According to GGA-PBEsol, RhKCs₂Cl₆ [Fm3̄m] has an atomic volume of 29.1 Å³ per atom.
According to SCAN, Cs2KRbTeSe5 [Cm] has a conduction-band effective mass of 0.55 m_e.